[RPBE] Zr at the coincidence-site interface formed by joining Mo(110) to Ru(0001), Γ = 1/1.05 atoms/nm², 15:16 interface supercell, twisted by 24.7°, Ru lattice strained 3% and 0.9% (remark: the same calculation in r2SCAN missed its lab check; an idealized interface, with no sites tried inside the Ru): Rice-Wang ΔW_sep per solute, solute retained on the cleaved Mo surface (< 0 embrittling) = -0.54 eV
[r2SCAN] P at the coincidence interface of Rh(111) with Ti(0001), one solute atom per 1.00 nm², matched at 16:13 surface cells, rotated by 13.9°, Ti strained by 1.6% and 1.6% (remark: this method missed its lab check; an idealized interface, with no sites tried inside the Ti; the conductor would break within itself first): Rice-Wang ΔW_sep per solute, solute retained on the cleaved Rh surface (< 0 embrittling) = -0.93 eV, ΔW_sep (solute on the Rh fracture surface) = -0.15 J m-2